First-principles data

| crystal | space group | method | magnetic moment per atom [μ_B/atom] |
|---|---|---|---|
| SrZrP2 | R-3m | HSEsol | 0.0 |